We ran a collision-limit estimate on ωB97M-V//PBE0-D3(BJ) on the gas-phase reaction SiBr4 → SiBr3 + Br (remark: not checked against measurements) and found that its common logarithm of an upper bound on the high-pressure-limit rate constant in s⁻¹ at 200 °C is -22.2, its common logarithm of an upper bound on the high-pressure-limit rate constant in s⁻¹ at 300 °C is -15.2 and its common logarithm of an upper bound on the high-pressure-limit rate constant in s⁻¹ at 400 °C is -10.3.
When the gas-phase reaction MgCl(NMe2) → MgCl + NMe2 is calculated with a collision-limit estimate on r²SCAN-D4//PBE0-D3(BJ) (remark: not checked against measurements), the common logarithm of an upper bound on the high-pressure-limit rate constant in s⁻¹ at 200 °C is -9.1, the common logarithm of an upper bound on the high-pressure-limit rate constant in s⁻¹ at 300 °C is -4.3 and the common logarithm of an upper bound on the high-pressure-limit rate constant in s⁻¹ at 400 °C is -1.0.
We ran a collision-limit estimate on r²SCAN-D4//PBE0-D3(BJ) on the gas-phase reaction SiMe2F2 → SiMeF2 + Me (remark: not checked against measurements) and found that its common logarithm of an upper bound on the high-pressure-limit rate constant in s⁻¹ at 200 °C is -23.2, its common logarithm of an upper bound on the high-pressure-limit rate constant in s⁻¹ at 300 °C is -15.8 and its common logarithm of an upper bound on the high-pressure-limit rate constant in s⁻¹ at 400 °C is -10.7.
We ran a collision-limit estimate on CCSD(T)//PBE0-D3(BJ) on the gas-phase reaction GaMe2(OtBu) → GaMe(OtBu) + Me (remark: not checked against measurements) and found that its common logarithm of an upper bound on the high-pressure-limit rate constant in s⁻¹ at 200 °C is -16.1, its common logarithm of an upper bound on the high-pressure-limit rate constant in s⁻¹ at 300 °C is -10.1 and its common logarithm of an upper bound on the high-pressure-limit rate constant in s⁻¹ at 400 °C is -5.9.
We ran a collision-limit estimate on PBE0-D3(BJ) on the gas-phase reaction MoPhCl5 → MoCl5 + Ph (remark: not checked against measurements) and found that its common logarithm of an upper bound on the high-pressure-limit rate constant in s⁻¹ at 200 °C is 10.9 and its common logarithm of an upper bound on the high-pressure-limit rate constant in s⁻¹ at 300 °C is 12.3.
When the gas-phase reaction Se(OSiMe3)2 → Se(OSiMe3) + OSiMe3 is calculated with a collision-limit estimate on ωB97M(2)//PBE0-D3(BJ) (remark: not checked against measurements), the common logarithm of an upper bound on the high-pressure-limit rate constant in s⁻¹ at 200 °C is -13.3, the common logarithm of an upper bound on the high-pressure-limit rate constant in s⁻¹ at 300 °C is -7.5 and the common logarithm of an upper bound on the high-pressure-limit rate constant in s⁻¹ at 400 °C is -3.3.
We ran a collision-limit estimate on PBE0-D3(BJ) on the gas-phase reaction InH3(C2H4) → InH3 + C2H4 (remark: not checked against measurements) and found that its common logarithm of an upper bound on the high-pressure-limit rate constant in s⁻¹ at 200 °C is 11.9, its common logarithm of an upper bound on the high-pressure-limit rate constant in s⁻¹ at 300 °C is 12.5 and its common logarithm of an upper bound on the high-pressure-limit rate constant in s⁻¹ at 400 °C is 12.9.
We ran a collision-limit estimate on CCSD(T)//PBE0-D3(BJ) on the gas-phase reaction MoCl3(NMe2)2 → MoCl2(NMe2)2 + Cl (remark: not checked against measurements; a ground state's spin is unsure) and found that its common logarithm of an upper bound on the high-pressure-limit rate constant in s⁻¹ at 200 °C is -14.2, its common logarithm of an upper bound on the high-pressure-limit rate constant in s⁻¹ at 300 °C is -8.9 and its common logarithm of an upper bound on the high-pressure-limit rate constant in s⁻¹ at 400 °C is -5.3.
When the gas-phase reaction [BH2(NEtMe)]2 → 2 BH2(NEtMe) is calculated with a collision-limit estimate on ωB97M(2)//PBE0-D3(BJ) (remark: not checked against measurements), the common logarithm of an upper bound on the high-pressure-limit rate constant in s⁻¹ at 200 °C is 12.0.
We ran a collision-limit estimate on CCSD(T)//PBE0-D3(BJ) on the gas-phase reaction IrI2 → IrI + I (remark: not checked against measurements; spin-orbit coupling is treated only roughly) and found that its common logarithm of an upper bound on the high-pressure-limit rate constant in s⁻¹ at 200 °C is -14.0, its common logarithm of an upper bound on the high-pressure-limit rate constant in s⁻¹ at 300 °C is -8.6 and its common logarithm of an upper bound on the high-pressure-limit rate constant in s⁻¹ at 400 °C is -4.9.
We ran a collision-limit estimate on ωB97M(2)//PBE0-D3(BJ) on the gas-phase reaction [GeEt2]2 → 2 GeEt2 (remark: not checked against measurements) and found that its common logarithm of an upper bound on the high-pressure-limit rate constant in s⁻¹ at 200 °C is 2.2, its common logarithm of an upper bound on the high-pressure-limit rate constant in s⁻¹ at 300 °C is 5.3 and its common logarithm of an upper bound on the high-pressure-limit rate constant in s⁻¹ at 400 °C is 7.5.
When the gas-phase reaction InCl2(hmds) → InCl2 + hmds (hmds: bis(trimethylsilyl)amido) is calculated with a collision-limit estimate on ωB97M(2)//PBE0-D3(BJ) (remark: not checked against measurements), the common logarithm of an upper bound on the high-pressure-limit rate constant in s⁻¹ at 200 °C is -16.2, the common logarithm of an upper bound on the high-pressure-limit rate constant in s⁻¹ at 300 °C is -9.8 and the common logarithm of an upper bound on the high-pressure-limit rate constant in s⁻¹ at 400 °C is -5.2.
We ran a collision-limit estimate on r²SCAN-D4//PBE0-D3(BJ) on the gas-phase reaction FeCpMe(CO)2 → FeMe(CO)2 + Cp (remark: not checked against measurements; a ground state's spin is unsure) and found that its common logarithm of an upper bound on the high-pressure-limit rate constant in s⁻¹ at 200 °C is -20.3, its common logarithm of an upper bound on the high-pressure-limit rate constant in s⁻¹ at 300 °C is -12.8 and its common logarithm of an upper bound on the high-pressure-limit rate constant in s⁻¹ at 400 °C is -7.5.
We ran a collision-limit estimate on r²SCAN-D4//PBE0-D3(BJ) on the gas-phase reaction GaCl2(NMe2) → GaCl(NMe2) + Cl (remark: not checked against measurements) and found that its common logarithm of an upper bound on the high-pressure-limit rate constant in s⁻¹ at 200 °C is -28.8, its common logarithm of an upper bound on the high-pressure-limit rate constant in s⁻¹ at 300 °C is -20.7 and its common logarithm of an upper bound on the high-pressure-limit rate constant in s⁻¹ at 400 °C is -15.1.
We ran a collision-limit estimate on PBE0-D3(BJ) on the gas-phase reaction CoCp(CO)(py) → CoCp(CO) + pyridine (py: pyridine) (remark: not checked against measurements; a ground state's spin is unsure) and found that its common logarithm of an upper bound on the high-pressure-limit rate constant in s⁻¹ at 200 °C is 11.1, its common logarithm of an upper bound on the high-pressure-limit rate constant in s⁻¹ at 300 °C is 12.3 and its common logarithm of an upper bound on the high-pressure-limit rate constant in s⁻¹ at 400 °C is 13.1.
We ran a collision-limit estimate on ωB97M(2)//PBE0-D3(BJ) on the gas-phase reaction Ru(acac)2(cod) → Ru(acac)(cod) + acac (acac: acetylacetonato, cod: 1,5-cyclooctadiene) (remark: not checked against measurements) and found that its common logarithm of an upper bound on the high-pressure-limit rate constant in s⁻¹ at 200 °C is -12.5, its common logarithm of an upper bound on the high-pressure-limit rate constant in s⁻¹ at 300 °C is -6.4 and its common logarithm of an upper bound on the high-pressure-limit rate constant in s⁻¹ at 400 °C is -2.2.
When the gas-phase reaction Ru(thd)2(CO)2 → Ru(thd)2(CO) + CO (thd: 2,2,6,6-tetramethyl-3,5-heptanedionato) is calculated with a collision-limit estimate on PBE0-D3(BJ) (remark: not checked against measurements), the common logarithm of an upper bound on the high-pressure-limit rate constant in s⁻¹ at 200 °C is -1.7, the common logarithm of an upper bound on the high-pressure-limit rate constant in s⁻¹ at 300 °C is 1.7 and the common logarithm of an upper bound on the high-pressure-limit rate constant in s⁻¹ at 400 °C is 4.1.
When the gas-phase reaction SeF → Se + F is calculated with a collision-limit estimate on PBE0-D3(BJ) (remark: not checked against measurements), the common logarithm of an upper bound on the high-pressure-limit rate constant in s⁻¹ at 200 °C is -21.1, the common logarithm of an upper bound on the high-pressure-limit rate constant in s⁻¹ at 300 °C is -14.7 and the common logarithm of an upper bound on the high-pressure-limit rate constant in s⁻¹ at 400 °C is -10.3.
We ran a collision-limit estimate on ωB97M(2)//PBE0-D3(BJ) on the gas-phase reaction SbMe2(nPr) → SbMe2 + nPr (remark: not checked against measurements) and found that its common logarithm of an upper bound on the high-pressure-limit rate constant in s⁻¹ at 200 °C is -7.5, its common logarithm of an upper bound on the high-pressure-limit rate constant in s⁻¹ at 300 °C is -2.7 and its common logarithm of an upper bound on the high-pressure-limit rate constant in s⁻¹ at 400 °C is 0.6.
When the gas-phase reaction Sn(EtCp)2 → Sn(EtCp) + EtCp is calculated with a collision-limit estimate on PBE0-D3(BJ) (remark: not checked against measurements), the common logarithm of an upper bound on the high-pressure-limit rate constant in s⁻¹ at 200 °C is -7.8, the common logarithm of an upper bound on the high-pressure-limit rate constant in s⁻¹ at 300 °C is -2.9 and the common logarithm of an upper bound on the high-pressure-limit rate constant in s⁻¹ at 400 °C is 0.7.
When the gas-phase reaction TiCl(NMe2)3 → Ti(NMe2)3 + Cl is calculated with a collision-limit estimate on ωB97M(2)//PBE0-D3(BJ) (remark: not checked against measurements), the common logarithm of an upper bound on the high-pressure-limit rate constant in s⁻¹ at 200 °C is -36.8, the common logarithm of an upper bound on the high-pressure-limit rate constant in s⁻¹ at 300 °C is -27.4 and the common logarithm of an upper bound on the high-pressure-limit rate constant in s⁻¹ at 400 °C is -20.8.
When the gas-phase reaction SiMe3(dmp) → SiMe3 + dmp (dmp: 3-dimethylaminopropyl) is calculated with a collision-limit estimate on ωB97M-V//PBE0-D3(BJ) (remark: not checked against measurements), the common logarithm of an upper bound on the high-pressure-limit rate constant in s⁻¹ at 200 °C is -21.7, the common logarithm of an upper bound on the high-pressure-limit rate constant in s⁻¹ at 300 °C is -14.3 and the common logarithm of an upper bound on the high-pressure-limit rate constant in s⁻¹ at 400 °C is -9.1.
We ran a collision-limit estimate on PBE0-D3(BJ) on the gas-phase reaction TaF5(AsH3) → TaF5 + AsH3 (remark: not checked against measurements) and found that its common logarithm of an upper bound on the high-pressure-limit rate constant in s⁻¹ at 200 °C is 12.9.
We ran a collision-limit estimate on ωB97M-V//PBE0-D3(BJ) on the gas-phase reaction SnH3F → SnH3 + F (remark: not checked against measurements) and found that its common logarithm of an upper bound on the high-pressure-limit rate constant in s⁻¹ at 200 °C is -37.0, its common logarithm of an upper bound on the high-pressure-limit rate constant in s⁻¹ at 300 °C is -27.6 and its common logarithm of an upper bound on the high-pressure-limit rate constant in s⁻¹ at 400 °C is -21.0.